Mg2ZrIn (P4/mmm) by HSE06 (remark: doubtful) → average Fermi velocity 5.307 10⁵ m/s